Simulation summary

Within transition-state theory on r²SCAN+rVV10, the reaction C2H5O* + H2O → EtOH + OH* at a full inhibitor layer of ethanol (bound by EtOH → C2H5O* + ½ H2; 5.7 per nm²) on clean Ru(0001) (1.57 nm² cell, gas at 10 Pa) (remark: this method missed its lab check on layers' densities and losses; a barrierless path may exist; includes a rearrangement of the surface; the loss may only thin the layer) is found to have a log10(r_net / s⁻¹) per site at 150 °C, competing reactions neglected of 0.8, a log10(r_net / s⁻¹) per site at 250 °C, competing reactions neglected of 1.8, a log10(r_net / s⁻¹) per site at 350 °C, competing reactions neglected of 2.4 and a log10(r_net / s⁻¹) per site at 450 °C, competing reactions neglected of 2.8.

The reaction O-Ta(NMe2)4* + H → O-Ta(NMe2)3* + HNMe2 (ligand's removal by a hydrogen atom; following O-H* + Ta(NMe2)5 → O-Ta(NMe2)4* + HNMe2; the grafted Ta is bonded to one O of the surface) on α-cristobalite SiO2(101) with 4.9 single silanols per nm² (1.63 nm² cell) was studied in r²SCAN+rVV10 (remark: not checked against measurements; an electron probably moves on adsorption; the surface has already gained unpaired spins), where its adsorption energy before reaction, E(adsorbed) − E(separated) equals -0.87 eV.

Within a collision-limit estimate on PBE0-D3(BJ) with Lindemann falloff, the gas-phase reaction AlH2(CH2CHCH2) → AlH2 + CH2CHCH2 (remark: not checked against measurements) is found to have an upper bound on the rate constant as log10(k/s⁻¹), 300 °C, 100 Pa N2 of -7.2.

Within transition-state theory on r²SCAN-D4//PBE0-D3(BJ), the gas-phase reaction AsH2(NEt2) → AsH3 + EtN=CHMe (remark: not checked against measurements) is found to have a base-10 logarithm of the high-pressure limiting rate constant (in s⁻¹) at 200 °C of -20.6, a base-10 logarithm of the high-pressure limiting rate constant (in s⁻¹) at 300 °C of -14.7 and a base-10 logarithm of the high-pressure limiting rate constant (in s⁻¹) at 400 °C of -10.5.

Tantalum at the hafnium position in m-HfO2 (net spin 1 μB at charge 0 and 2 μB at charge -1) was studied in DFT-r2SCAN (remark: the host also self-traps holes; such energies were too low in their lab check), where its vertical transition energy for radiative hole capture, initial charge state -1 equals 3.61 eV.

Within DFT (LDA), Sc-substituted wurtzite AlN (41.7% cation-site substitution) ((0001) film at -1% biaxial strain, one quasi-random Al28Sc20N48 cell) (remark: not checked against measurements) is found to have an a of 3.269 Å and a c of 4.939 Å.

the gas-phase dissociation TiCl3(OEt)⁻ → TiCl2(OEt)⁻ + Cl was studied in ωB97M-V//ωB97X-D3(BJ) (remark: not checked against measurements), where its dissociation energy (T = 0 K) equals 4.83 eV.

Within r²SCAN on r²SCAN+rVV10 geometries, a free-standing (011) film of 8 cation layers cut from monoclinic (P21/c) Hf0.5Zr0.5O2 (Hf and Zr in alternate planes, bare) (remark: not checked against measurements) is found to have a surface energy (mean of both faces) of 1.67 J m⁻², a relative energy ΔE referenced to monoclinic P21/c bulk of 488.7 meV per cation and an absolute difference in E_vac between the top and bottom surfaces of 0.00 eV.

Within LAK + Boltzmann transport with a constant mean free path, PtZr (Cmcm, No. 63) (r2SCAN structure, axes a < c < b) (remark: the same calculation in r2SCAN missed its lab check; the lattice has imaginary phonons at 295 K in one or more functionals) is found to have a Hall carrier density at 295 K from the absolute value of the average Hall coefficient of 2.20 ×10²² cm⁻³ and a μ_Hall/ℓ (T = 295 K, MFP ℓ in nm) of 1.55 cm²/(V s).

the gas-phase dissociative ionization e⁻ + Co(SiH3)(CO)3 → Co(SiH3)(CO)2⁺ (rearranged) + CO + 2 e⁻ was studied in r²SCAN-D4//ωB97X-D3(BJ) (remark: not checked against measurements; the double hybrid and the other functionals disagree), where its thermodynamic threshold energy at 0 K equals 9.38 eV.

The reaction AsH2C(CH3)3(g) → AsHC(CH3)3* + H* (dissociative adsorption) at neighbouring atoms of two dimers in one row (bare Ge and bare Ge) on 2×1-reconstructed clean Si(001) (2.36 nm² cell) was studied in transition-state theory on RPBE//r²SCAN+rVV10 (remark: r2SCAN+rVV10 missed its lab check on barriers; the path was followed in a higher electronic state), where its log10 of the rate constant in s⁻¹ from the adsorbed state at 400 °C equals 7.4, its log10 of the rate constant in s⁻¹ from the adsorbed state at 600 °C equals 8.6, its log10 of the rate constant in s⁻¹ from the adsorbed state at 800 °C equals 9.4 and its log10 of the rate constant in s⁻¹ from the adsorbed state at 1000 °C equals 10.0.

An In atom (bonded to 6 O; 3.09 Å from the defect) at interstitial H (charge -1; as a hydroxyl; nearest metals Zn at 2.6 Å, In at 2.8 Å, In at 2.9 Å, In at 3.1 Å and In at 3.1 Å) in non-crystalline In–Ga–Zn oxide with [In]:[Ga]:[Zn] = 5:1:3 was studied in DFT-r2SCAN (remark: not checked against measurements; a learned potential made the glass; metals trap two of the electrons, and in HSE06 such forms are almost never as stable as charge +1; includes a lasting rearrangement of the glass; without the cell's charged background, about 0.2 eV higher per unit of positive charge; with the core hole its sign may differ), where its In 1s binding energy shift in the initial-state approximation, relative to the In mean in the pristine film equals -0.32 eV and its initial-state In 1s core-level binding energy shift relative to the same atom in the defect-free structure equals -0.09 eV.

Within HSE06 (partly with r²SCAN force constants) + T-matrix and Boltzmann transport, bismuth at the aluminum position in sapphire (Al2O3) (neutral, 1e20 defects/cm³, averaged over directions) (remark: the same calculation in r2SCAN missed its lab check; may not be converged in the phonon mesh) is found to have a reduction in lattice thermal conductivity at 300 K of 37 % and a Δ(1/κ) at 300 K of 16 m K/kW.

SH⁻ formation from gaseous PCl2(SH) by electron-induced ion-pair dissociation, leaving PCl2⁺ was studied in B2GP-PLYP-D3(BJ)//ωB97X-D3(BJ) (remark: not checked against measurements), where its thermodynamic threshold energy at 0 K equals 8.98 eV.

A nitrogen vacancy defect paired with oxygen at the nitrogen position in β-Si3N4 (P63/m, No. 176) (charge 0, on the N site with 3 Si at 1.73 Å and the N site with 3 Si at 1.73 to 1.74 Å, atom: O with 2 Si at 1.65 Å, part of the defect) was studied in PBEsol ΔSCF on r²SCAN geometries (remark: such values missed their lab check), where its O 1s core-level binding energy shift relative to substitutional O on the N site in charge state +1 equals -1.81 eV.

Interstitial Fe at the Lomer edge dislocation in Si (Fd-3m) (Burgers vector 1/2⟨110⟩, line along ⟨110⟩, glide plane (001), core structure: 5/7 ring, one defect per 15.4 Å of line) was studied in DFT-r2SCAN (remark: not checked against measurements; the crystal between the cell's cores is strongly sheared), where its bulk defect level (+1/0) above E_v equals 0.15 eV.

Within DFT-HSE06, the O-site F dopant in amorphous InGaZnO (In/Ga/Zn = 1/3/6) (at an O site originally bonded to Ga at 1.82 Å, Zn at 1.87 Å, Zn at 1.94 Å) (remark: a learned potential made the glass; not checked against measurements; one site in one model) is found to have an O vacancy filling energy relative to ½F2 (q = 0 empty, q = +1 filled, E_F at the CBM, negative if exothermic) of -3.56 eV and an O vacancy filling energy relative to ½F2 (q = +2 empty, q = +1 filled, E_F at the CBM, negative if exothermic) of -4.71 eV.

Adsorbed atomic H on the (111) surface of Cu (Fm-3m) (unreconstructed, with the B step (close-packed, with a triangular microfacet), on the vicinal (332) surface with terraces 11.7 Å wide, one H per 7.6 Å of step, with H in the terrace's middle, bonded to 2 Cu of the terrace) was studied in DFT-PBEsol (remark: not checked against measurements; sensitive to the k-mesh), where its E − E(most stable terrace site) equals 0.14 eV.

Within rev-vdW-DF2, Zn3Ru (I4/mmm, No. 139) is found to have a d_min(Ru-Zn) of 2.615 Å and a shortest Zn-Zn interatomic distance of 2.655 Å.

Within RPBE + defect scattering theory, an interstitial boron atom in Au (Fm-3m, No. 225) is found to have a residual resistivity increase per at.% of defects, dilute limit of 4.59 μΩ cm per at.%.

atomic F adsorbed on graphite(0001) (coverage 0.77 per nm²) was studied in RPBE-D3//r²SCAN+rVV10 (remark: not checked against measurements), where its adsorption energy (negative if bound) equals -1.53 eV and its energy of adsorption from half an isolated F2 molecule equals -0.55 eV.

Within HSE06-D3(BJ)//r²SCAN+rVV10, the reaction MoCl5 → MoCl4* + Cl* at a full inhibitor layer of 3-hexyne (bound by hexyne + H* → C6H11*; 2.7 per nm²) on native oxide of molybdenum, modeled as amorphous MoO3 with 4.1 OH per nm² (1.46 nm² cell) (remark: not checked against measurements; a product has no bond to the surface, and might desorb; a surface atom is drawn up, over an unknown barrier; its electronic state is in doubt; may be too low, as electrons probably enter the slab's coarsely sampled conduction band; one patch of a glass that a learned potential made) is found to have a ΔE_rxn (separated reactants → adsorbed products) of -1.47 eV.

Within HSE06 ΔSCF, an O atom (bonded to 2 Si at 1.63 Å with an angle of 129°; 6.0 Å into the amorphous SiO2 from the interface) in a stack of amorphous SiO2 capped with amorphous HfO2 (remark: atoms' shifts narrowly missed their lab check; one small model of the interface; includes this model's interface dipole) is found to have an O 1s binding energy shift relative to the average inside the amorphous HfO2 of 1.66 eV.

Within r²SCAN + harmonic transition-state theory, O vacancy near the amorphous HfO2/amorphous In3GaZn2O8 interface (2.0 Å into the amorphous HfO2 from interface 1, total charge +2, reaction: H in the O vacancy + H on a nearby anion → the vacancy + H2) (remark: one path at one site in one model; only H's modes are counted; no tunnelling; not checked against measurements) is found to have a k_H/k_D for the forward reaction at 125 °C of 1.5, a k_H/k_D for the forward reaction at 400 °C of 1.3, a hydrogen-to-deuterium isotope effect on the backward reaction rate at 125 °C of 1.4 and a hydrogen-to-deuterium isotope effect on the backward reaction rate at 400 °C of 1.3.